Calculated properties

formula & space group & case & functional & remark & largest spin moment on one atom [μB] & observed \\
\hline
Lu2Ga2B4O11N & P1 & - & DFT (PBEsol) & - & 0.459 & - \\
CaMnCl4 (calcium manganese chloride) & - & two-dimensional (2D) nanosheet & DFT-LDA & - & 4.798 & - \\
Li2EuGeS4 & I-42m & - & DFT (PBEsol) & - & 6.825 & - \\
Ag$_{2}$ZnSiTe$_{4}$ & I-42m & substitutional Sb on the Si site, 1 in 5 & AK13 & - & 0.135 & - \\
MnTe$_{2}$S$_{6}$ & C2/m & nanosheet, 2 layers & HSEsol & - & 3.396 & - \\
CrMn$_{3}$Te$_{8}$ & R-3m & - & HSE03 & - & 4.008 & - \\
Pb$_{2}$RuBiO$_{6}$ & - & slab model of the (001) surface, about 8 Å thick (on the ordered crystal's own axes) & r2SCAN meta-GGA & not the ground state & 1.896 & - \\
KCeSe$_{4}$ & P4/nbm & (1 0 0) surface plane, 9.4 Å film & r2SCAN meta-GGA & - & 0.960 & - \\
MgCu$_{2}$SiS$_{4}$ & Pmn2$_{1}$ & substitutional Hf on the Cu site, 1 in 8 & r2SCANh & doubtful: differences from other cells or methods may come from unequal k-meshes, smearings or other settings & 0.474 & - \\
LaMnO$_{3}$ & Pnma & - & DFT (PBEsol) & doubtful: the moment doesn't fit the electron count, so bands are partly filled on this k-mesh & 3.255 & ordered moment = 3.7 μB (orthorhombic, for Mn, 4.2 K) \\
GdAlO$_{3}$ perovskite & Pnma & (1 0 0) surface plane, 10.6 Å film & HSE12s & - & 6.960 & - \\
B1 UAs & - & - & HISS & doubtful: the cells may be in different spin or electronic states, so their differences needn't come from the stated change & 2.515 & ordered moment = 2.2 μB (for U) \\
CoTeBr & Pmmn & - & MVS & - & 0.333 & - \\
Y3RuO7 & C2221 & - & r2SCAN+D3(BJ)-ATM & not the ground state & 1.783 & - \\
SrMnF$_{6}$ & R-3m & - & AM05 & - & 2.611 & - \\
NdTe$_{3}$ & Cmcm & nanosheet, 1 layer & HSE06+D3(BJ) & - & 2.875 & - \\